At the r2SCAN+rVV10 level, the (010) Sr2FeNbO6 surface (space group P21/c, no. 14) (8.3 Å film) (remark: not the ground state) shows an electron affinity of 4.49 eV.
According to HSE06, the (11-20) LiLuSTe surface (space group P3m1, no. 156) (10.2 Å film) has an electron affinity of 2.79 eV.
At the HISS level, the (100) IrSbS surface (space group Pca21, no. 29) (6.0 Å film) shows an electron affinity of 4.31 eV.
According to HSE06, the (11-20) surface of In2Al2N3P (space group P3m1) (6.8 Å film) has an electron affinity of 3.79 eV.
According to r2SCAN+D3(BJ), a 2D slab of ScSeCl (space group Pmmn, no. 59) (3 layers) has an electron affinity of 4.65 eV.
According to r2SCAN+D3(BJ), a 2D slab of BiSb3S3Te3 (space group Pm, no. 6) (2 layers) (remark: doubtful) has an electron affinity of 4.45 eV.
At the HSE06 level, the (100) ZnSeF surface (space group C2, no. 5) (13.6 Å film) shows an electron affinity of 3.94 eV.
According to PBEsol, the (010) Pb4SnSTe4 surface (space group Cm, no. 8) (4.6 Å film) has an electron affinity of 3.62 eV.
According to HSE06+D3, a 2D slab of LaH2I (space group P-3m1, no. 164) (2 layers) has an electron affinity of 3.48 eV.
At the r2SCAN level, the (100) SrHN surface (space group I4mm, no. 107) (9.4 Å film) shows an electron affinity of 1.33 eV.
At the HSE06 level, the (100) BaMg2As2 surface (space group I4/mmm, no. 139) (4.3 Å film) shows an electron affinity of 2.29 eV.
According to HSE06, the (100) AgTlI2 surface (space group I4/mcm, no. 140) (4.1 Å film) has an electron affinity of 3.27 eV.